spin-polarised G0W0 from HSE06 (with r²SCAN+U's spin-orbit coupling added) predicts that β-V2Mn2O7 has a splitting of the conduction edge between the spins by G0W0 from HSE06 with spin-orbit coupling of 0.24 eV, a band gap by G0W0 from HSE06 with spin-orbit coupling of 2.66 eV and a margin from the conduction edge up to the lowest empty d level by G0W0 from HSE06 with spin-orbit coupling of 0.00 eV.